{"compound": "copper zinc indium sulfide (CuZn3InS5)", "space_group": "P1", "method": "hybrid DFT (HSE06)", "lattice thermal conductivity in its best direction at 300 K by the Boltzmann equation in HSE06 [W/(m K)]": 12.57}
{"compound": "LaSF (lanthanum sulfofluoride)", "space_group": "P4/nmm", "method": "hybrid DFT (HSE06)", "lattice thermal conductivity in its best direction at 300 K by the Boltzmann equation in HSE06 [W/(m K)]": 4.18}
{"compound": "PbGeTe2", "space_group": "Pm", "system": "temperature: 300", "method": "hybrid DFT (HSE06)", "lattice thermal conductivity in its best direction at 300 K by the Boltzmann equation in HSE06 [W/(m K)]": 1.91, "mean lattice thermal conductivity with one isotope of each element at 300 K by the Boltzmann equation in HSE06 [W/(m K)]": 1.42, "share of the heat-carrying phonons' scattering that is by four-phonon collisions at 300 K by the Boltzmann equation in HSE06 [%]": 12.9, "free path beyond which half of the heat is carried at 300 K by the Boltzmann equation in HSE06 [nm]": 8.9, "lattice thermal conductivity along a at 300 K by the Boltzmann equation in HSE06 [W/(m K)]": 1.25, "lattice thermal conductivity along b at 300 K by the Boltzmann equation in HSE06 [W/(m K)]": 1.91}
{"compound": "indium aluminum phosphide (In2AlP3)", "space_group": "I-4m2", "method": "hybrid DFT (HSE06)", "lattice thermal conductivity in its best direction at 300 K by the Boltzmann equation in HSE06 [W/(m K)]": 40.48, "rise in the lattice thermal conductivity in HSE06 at 300 K with one isotope of each element [%]": 0.28}
{"compound": "silver magnesium indium selenide (AgMg2InSe4)", "space_group": "Cm", "system": "temperature: 300", "method": "hybrid DFT (HSE06)", "lattice thermal conductivity in its best direction at 300 K by the Boltzmann equation in HSE06 [W/(m K)]": 2.16, "mean lattice thermal conductivity with one isotope of each element at 300 K by the Boltzmann equation in HSE06 [W/(m K)]": 1.76, "share of the heat-carrying phonons' scattering that is by four-phonon collisions at 300 K by the Boltzmann equation in HSE06 [%]": 26.2, "free path beyond which half of the heat is carried at 300 K by the Boltzmann equation in HSE06 [nm]": 15.7, "lattice thermal conductivity along a at 300 K by the Boltzmann equation in HSE06 [W/(m K)]": 1.44, "lattice thermal conductivity along b at 300 K by the Boltzmann equation in HSE06 [W/(m K)]": 2.16}
{"compound": "Y4C2F", "space_group": "R-3m", "system": "temperature: 300", "method": "HSE06+D3", "remark": "without scattering by electrons; metallic, and in good metals electrons carry most of the heat; the lattice part leaves out scattering by electrons, so may be too high", "lattice thermal conductivity in its best direction at 300 K by the Boltzmann equation in HSE06 [W/(m K)]": 5.68, "mean lattice thermal conductivity with one isotope of each element at 300 K by the Boltzmann equation in HSE06 [W/(m K)]": 4.28, "lattice thermal conductivity along a at 300 K by the Boltzmann equation in HSE06 [W/(m K)]": 5.68, "lattice thermal conductivity along b at 300 K by the Boltzmann equation in HSE06 [W/(m K)]": 5.68, "lattice thermal conductivity along c at 300 K by the Boltzmann equation in HSE06 [W/(m K)]": 1.45}
{"compound": "α-gallium mononitride", "method": "hybrid DFT (HSE06)", "lattice thermal conductivity in its best direction at 300 K by the Boltzmann equation in HSE06 [W/(m K)]": 236.68}
{"compound": "Cd4OS3", "space_group": "P-43m", "method": "hybrid DFT (HSE06)", "lattice thermal conductivity in its best direction at 300 K by the Boltzmann equation in HSE06 [W/(m K)]": 8.14}
{"compound": "ZnTa2O6 (zinc tantalate)", "space_group": "Pbcn", "method": "hybrid DFT (HSE06)", "lattice thermal conductivity in its best direction at 300 K by the Boltzmann equation in HSE06 [W/(m K)]": 3.91}
{"compound": "K2PdC2", "space_group": "P-3m1", "system": "temperature: 300", "method": "hybrid DFT (HSE06)", "lattice thermal conductivity in its best direction at 300 K by the Boltzmann equation in HSE06 [W/(m K)]": 13.29, "mean lattice thermal conductivity with one isotope of each element at 300 K by the Boltzmann equation in HSE06 [W/(m K)]": 5.72, "share of the heat-carrying phonons' scattering that is by four-phonon collisions at 300 K by the Boltzmann equation in HSE06 [%]": 19.0, "free path beyond which half of the heat is carried at 300 K by the Boltzmann equation in HSE06 [nm]": 16.6, "lattice thermal conductivity along a at 300 K by the Boltzmann equation in HSE06 [W/(m K)]": 1.80, "lattice thermal conductivity along b at 300 K by the Boltzmann equation in HSE06 [W/(m K)]": 1.80}
{"compound": "lithium lutetium oxide (Li3LuO3)", "space_group": "R-3", "method": "hybrid DFT (HSE06)", "lattice thermal conductivity in its best direction at 300 K by the Boltzmann equation in HSE06 [W/(m K)]": 4.21}
{"compound": "CaHfN2", "space_group": "R-3m", "method": "hybrid DFT (HSE06)", "lattice thermal conductivity in its best direction at 300 K by the Boltzmann equation in HSE06 [W/(m K)]": 17.64, "rise in the lattice thermal conductivity in HSE06 at 300 K with one isotope of each element [%]": 2.18}
{"compound": "NaCaSiO4H", "space_group": "P21", "method": "hybrid DFT (HSE06)", "lattice thermal conductivity in its best direction at 300 K by the Boltzmann equation in HSE06 [W/(m K)]": 3.81}
{"compound": "ordered Mg0.5Zn0.5S", "space_group": "Pna21", "system": "temperature: 300", "method": "hybrid DFT (HSE06)", "lattice thermal conductivity in its best direction at 300 K by the Boltzmann equation in HSE06 [W/(m K)]": 13.48, "mean lattice thermal conductivity with one isotope of each element at 300 K by the Boltzmann equation in HSE06 [W/(m K)]": 13.34, "share of the heat-carrying phonons' scattering that is by four-phonon collisions at 300 K by the Boltzmann equation in HSE06 [%]": 8.0, "free path beyond which half of the heat is carried at 300 K by the Boltzmann equation in HSE06 [nm]": 169.1, "lattice thermal conductivity along a at 300 K by the Boltzmann equation in HSE06 [W/(m K)]": 12.35, "lattice thermal conductivity along b at 300 K by the Boltzmann equation in HSE06 [W/(m K)]": 12.86}
{"compound": "copper tantalum sulfide (CuTaS3)", "space_group": "Pnma", "system": "temperature: 300", "method": "hybrid DFT (HSE06)", "lattice thermal conductivity in its best direction at 300 K by the Boltzmann equation in HSE06 [W/(m K)]": 14.04, "mean lattice thermal conductivity with one isotope of each element at 300 K by the Boltzmann equation in HSE06 [W/(m K)]": 7.05, "share of the heat-carrying phonons' scattering that is by four-phonon collisions at 300 K by the Boltzmann equation in HSE06 [%]": 6.3, "free path beyond which half of the heat is carried at 300 K by the Boltzmann equation in HSE06 [nm]": 95.2, "lattice thermal conductivity along a at 300 K by the Boltzmann equation in HSE06 [W/(m K)]": 3.42, "lattice thermal conductivity along b at 300 K by the Boltzmann equation in HSE06 [W/(m K)]": 14.04}
{"compound": "MgSb2O6 (magnesium antimonate)", "space_group": "P42/mnm", "method": "hybrid DFT (HSE06)", "lattice thermal conductivity in its best direction at 300 K by the Boltzmann equation in HSE06 [W/(m K)]": 32.08}
{"compound": "Li2O (dilithium oxide)", "space_group": "Pnma", "method": "hybrid DFT (HSE06)", "lattice thermal conductivity in its best direction at 300 K by the Boltzmann equation in HSE06 [W/(m K)]": 4.09}
{"compound": "delafossite CuGaO2", "space_group": "R-3m", "method": "hybrid DFT (HSE06)", "lattice thermal conductivity in its best direction at 300 K by the Boltzmann equation in HSE06 [W/(m K)]": 44.77}
{"compound": "calcium palladium oxide (Ca4PdO6)", "space_group": "R-3c", "system": "temperature: 300", "method": "hybrid DFT (HSE06)", "lattice thermal conductivity in its best direction at 300 K by the Boltzmann equation in HSE06 [W/(m K)]": 5.02, "mean lattice thermal conductivity with one isotope of each element at 300 K by the Boltzmann equation in HSE06 [W/(m K)]": 3.81, "share of the heat-carrying phonons' scattering that is by four-phonon collisions at 300 K by the Boltzmann equation in HSE06 [%]": 9.7, "free path beyond which half of the heat is carried at 300 K by the Boltzmann equation in HSE06 [nm]": 11.9, "lattice thermal conductivity along a at 300 K by the Boltzmann equation in HSE06 [W/(m K)]": 3.17, "lattice thermal conductivity along b at 300 K by the Boltzmann equation in HSE06 [W/(m K)]": 3.17}
{"compound": "YS2", "space_group": "P21/c", "system": "temperature: 300", "method": "hybrid DFT (HSE06)", "lattice thermal conductivity in its best direction at 300 K by the Boltzmann equation in HSE06 [W/(m K)]": 3.01, "mean lattice thermal conductivity with one isotope of each element at 300 K by the Boltzmann equation in HSE06 [W/(m K)]": 2.84, "share of the heat-carrying phonons' scattering that is by four-phonon collisions at 300 K by the Boltzmann equation in HSE06 [%]": 6.5, "free path beyond which half of the heat is carried at 300 K by the Boltzmann equation in HSE06 [nm]": 12.3, "lattice thermal conductivity along a at 300 K by the Boltzmann equation in HSE06 [W/(m K)]": 2.72, "lattice thermal conductivity along b at 300 K by the Boltzmann equation in HSE06 [W/(m K)]": 3.01}
{"compound": "Al4SiO8", "space_group": "C2/m", "method": "hybrid DFT (HSE06)", "lattice thermal conductivity in its best direction at 300 K by the Boltzmann equation in HSE06 [W/(m K)]": 42.74, "rise in the lattice thermal conductivity in HSE06 at 300 K with one isotope of each element [%]": 0.23}
{"compound": "Mg3ZnSe4", "space_group": "P-43m", "system": "temperature: 300", "method": "hybrid DFT (HSE06)", "lattice thermal conductivity in its best direction at 300 K by the Boltzmann equation in HSE06 [W/(m K)]": 15.97, "mean lattice thermal conductivity with one isotope of each element at 300 K by the Boltzmann equation in HSE06 [W/(m K)]": 17.04, "share of the heat-carrying phonons' scattering that is by four-phonon collisions at 300 K by the Boltzmann equation in HSE06 [%]": 14.5, "free path beyond which half of the heat is carried at 300 K by the Boltzmann equation in HSE06 [nm]": 127.2, "lattice thermal conductivity along a at 300 K by the Boltzmann equation in HSE06 [W/(m K)]": 15.97, "lattice thermal conductivity along b at 300 K by the Boltzmann equation in HSE06 [W/(m K)]": 15.97}
{"compound": "β-gallium oxide hydroxide", "system": "temperature: 300", "method": "hybrid DFT (HSE06)", "lattice thermal conductivity in its best direction at 300 K by the Boltzmann equation in HSE06 [W/(m K)]": 15.64, "mean lattice thermal conductivity with one isotope of each element at 300 K by the Boltzmann equation in HSE06 [W/(m K)]": 11.01, "share of the heat-carrying phonons' scattering that is by four-phonon collisions at 300 K by the Boltzmann equation in HSE06 [%]": 5.5, "free path beyond which half of the heat is carried at 300 K by the Boltzmann equation in HSE06 [nm]": 27.5, "lattice thermal conductivity along a at 300 K by the Boltzmann equation in HSE06 [W/(m K)]": 15.64, "lattice thermal conductivity along b at 300 K by the Boltzmann equation in HSE06 [W/(m K)]": 8.42}
{"compound": "erbium bismuth oxide (ErBiO3)", "space_group": "R3c", "system": "temperature: 300", "method": "hybrid DFT (HSE06)", "lattice thermal conductivity in its best direction at 300 K by the Boltzmann equation in HSE06 [W/(m K)]": 4.67, "mean lattice thermal conductivity with one isotope of each element at 300 K by the Boltzmann equation in HSE06 [W/(m K)]": 4.58, "share of the heat-carrying phonons' scattering that is by four-phonon collisions at 300 K by the Boltzmann equation in HSE06 [%]": 11.3, "free path beyond which half of the heat is carried at 300 K by the Boltzmann equation in HSE06 [nm]": 59.1, "lattice thermal conductivity along a at 300 K by the Boltzmann equation in HSE06 [W/(m K)]": 4.67, "lattice thermal conductivity along b at 300 K by the Boltzmann equation in HSE06 [W/(m K)]": 4.67}
{"compound": "SrAlO(BO3)", "space_group": "Cccm", "method": "hybrid DFT (HSE06)", "lattice thermal conductivity in its best direction at 300 K by the Boltzmann equation in HSE06 [W/(m K)]": 3.03}
{"compound": "calcium titanium oxide (Ca2Ti3O8)", "space_group": "C2/m", "method": "hybrid DFT (HSE06)", "lattice thermal conductivity in its best direction at 300 K by the Boltzmann equation in HSE06 [W/(m K)]": 3.64}
{"compound": "RbYTe2", "space_group": "P63/mmc", "method": "hybrid DFT (HSE06)", "lattice thermal conductivity in its best direction at 300 K by the Boltzmann equation in HSE06 [W/(m K)]": 2.61}
{"compound": "CaSnB2O6", "space_group": "R-3", "method": "hybrid DFT (HSE06)", "lattice thermal conductivity in its best direction at 300 K by the Boltzmann equation in HSE06 [W/(m K)]": 12.66}
{"compound": "CdBeGe2P4", "space_group": "I-4", "method": "hybrid DFT (HSE06)", "lattice thermal conductivity in its best direction at 300 K by the Boltzmann equation in HSE06 [W/(m K)]": 22.88}
{"compound": "neodymium magnesium tin oxide (Nd2MgSnO6)", "space_group": "P21/c", "method": "hybrid DFT (HSE06)", "lattice thermal conductivity in its best direction at 300 K by the Boltzmann equation in HSE06 [W/(m K)]": 5.11}
{"compound": "InCdSbTe", "space_group": "R3m", "system": "temperature: 300", "method": "hybrid DFT (HSE06)", "lattice thermal conductivity in its best direction at 300 K by the Boltzmann equation in HSE06 [W/(m K)]": 6.75, "mean lattice thermal conductivity with one isotope of each element at 300 K by the Boltzmann equation in HSE06 [W/(m K)]": 6.66, "share of the heat-carrying phonons' scattering that is by four-phonon collisions at 300 K by the Boltzmann equation in HSE06 [%]": 18.4, "free path beyond which half of the heat is carried at 300 K by the Boltzmann equation in HSE06 [nm]": 141.7, "lattice thermal conductivity along a at 300 K by the Boltzmann equation in HSE06 [W/(m K)]": 6.75, "lattice thermal conductivity along b at 300 K by the Boltzmann equation in HSE06 [W/(m K)]": 6.75}
{"compound": "RuIr2Te6", "space_group": "C2/m", "system": "temperature: 300", "method": "hybrid DFT (HSE06)", "remark": "without scattering by electrons; metallic, and in good metals electrons carry most of the heat; the lattice part leaves out scattering by electrons, so may be too high", "lattice thermal conductivity in its best direction at 300 K by the Boltzmann equation in HSE06 [W/(m K)]": 30.01, "mean lattice thermal conductivity with one isotope of each element at 300 K by the Boltzmann equation in HSE06 [W/(m K)]": 18.43, "lattice thermal conductivity along a at 300 K by the Boltzmann equation in HSE06 [W/(m K)]": 12.26, "lattice thermal conductivity along b at 300 K by the Boltzmann equation in HSE06 [W/(m K)]": 30.01, "lattice thermal conductivity along c at 300 K by the Boltzmann equation in HSE06 [W/(m K)]": 9.48}